With MACE-MPA-0 (machine-learned potential), we obtain for trigonal GaInSc2O6 (No. 164) an enthalpy of formation of -2.6 eV per atom.
With SevenNet-0 (machine-learned potential), we obtain for rhombohedral Al2CTe (No. 160) an enthalpy of formation of 0.0 eV per atom.